compound & symmetry & system & functional & result \\
\hline
alpha-MgCl$_2$ & - & two-dimensional (2D) nanosheet, 4 layers & PBE+D3(BJ) & mean distance to the nearest neighbour 2.505 Å; height between the outermost atoms 20.32 Å; mean spacing of the layers 5.853 Å \\
(0 0 1)-oriented BiNaF₆ surface & Fm3̄m & 4.3 Å thick film & r2SCAN meta-GGA & mean distance to the nearest neighbour 2.036 Å; distance between the film's outermost nuclei 3.963 Å \\
BaCaF4 & R-3m & (11-20) surface, 4.2 Å film & DFT (PBE) & mean distance to the nearest neighbour 2.326 Å; distance between the film's outermost nuclei 2.355 Å; shortest distance between two atoms 2.274 Å \\
MgO & - & (001) film, about 10 Å thick, with Cu for the outermost Mg & DFT (PBEsol) & mean distance to the nearest neighbour 2.106 Å; height between the outermost atoms 8.568 Å; distance from a replaced site to the nearest atom of the rest of the film 2.109 Å \\
fluorite-type PtAl$_2$(110) slab & Fm-3m, #225 & 12.5 Å film & r2SCAN meta-GGA & mean distance to the nearest neighbour 2.517 Å; distance between the film's outermost nuclei 10.29 Å; shortest distance between two atoms 2.496 Å \\
L12 Fe3Pt & Pm-3m & (111) surface, 8.6 Å film & DFT (PBE) & mean distance to the nearest neighbour 2.612 Å; distance between the film's outermost nuclei 6.459 Å; shortest distance between two atoms 2.584 Å \\
C11b WSi$_2$(101) slab & - & 6.0 Å film & DFT (PBE) & mean distance to the nearest neighbour 2.554 Å; distance between the film's outermost nuclei 4.735 Å; shortest distance between two atoms 2.546 Å \\
NiCu(110) slab & P4/nmm, #129 & 3.5 Å film & DFT (PBEsol) & mean distance to the nearest neighbour 2.376 Å; distance between the film's outermost nuclei 1.735 Å; shortest distance between two atoms 2.321 Å \\
PbSnTe$_3$(11-20) slab & R3m, #160 & 4.3 Å film & DFT (PBE) & mean distance to the nearest neighbour 2.918 Å; distance between the film's outermost nuclei 2.843 Å; shortest distance between two atoms 2.902 Å \\
Ti$_2$CO(10-10) slab & R-3m, #166 & 4.3 Å film & DFT (PBEsol) & mean distance to the nearest neighbour 1.982 Å; distance between the film's outermost nuclei 4.336 Å; shortest distance between two atoms 1.898 Å \\
IrPdGe(100) slab & P4/nmm, #129 & 3.9 Å film & DFT (PBE) & mean distance to the nearest neighbour 2.519 Å; distance between the film's outermost nuclei 2.105 Å; shortest distance between two atoms 2.511 Å \\
CaAl$_2$Ge$_2$(10-11) slab & P-3m1, #164 & 9.7 Å film & DFT (PBE) & mean distance to the nearest neighbour 2.620 Å; distance between the film's outermost nuclei 9.452 Å; shortest distance between two atoms 2.462 Å \\
ZrTiN2 & P4/mmm & (110) surface, 4.5 Å film & DFT (PBE) & mean distance to the nearest neighbour 2.120 Å; distance between the film's outermost nuclei 2.256 Å; shortest distance between two atoms 2.066 Å \\
ilmenite-type LiNbO$_3$(10-11) slab & R-3, #148 & 17.3 Å film & DFT (PBE) & mean distance to the nearest neighbour 1.915 Å; distance between the film's outermost nuclei 16.66 Å; shortest distance between two atoms 1.767 Å \\
hexagonal TaSi$_2$(0001) slab & - & 4.4 Å film & DFT (PBEsol) & mean distance to the nearest neighbour 2.557 Å; distance between the film's outermost nuclei 2.396 Å; shortest distance between two atoms 2.557 Å \\
Na$_2$HgO$_2$(100) slab & I4/mmm, #139 & 6.9 Å film & DFT (PBE) & mean distance to the nearest neighbour 2.073 Å; distance between the film's outermost nuclei 5.122 Å; shortest distance between two atoms 1.975 Å \\